First-principles data

We ran PET-OMAD-S+D3(BJ) (machine-learned potential) on 2H-silicon carbide (starting prototype: wurtzite) and found that its total-energy difference E − E_P3m1 is 3.20 meV atom⁻¹.